Computed values

alpha-diselenium dibromide, at 4 GPa by LDA -> me* 0.27 m₀
InAl2P2As in P3m1, no. 156, +1.12% shear strain between [1-100] and [11-20] by PBE+D3(BJ) (remark: doubtful) -> me* 0.36 m₀
Hf2SnS3Se3, sheet, +1.5% biaxial strain in its plane by PBEsol -> me* 0.39 m₀
ordered CdS0.75Se0.25 in P-43m, no. 215, +2% uniaxial strain along [110] by GLLB-SC -> me* 0.14 m₀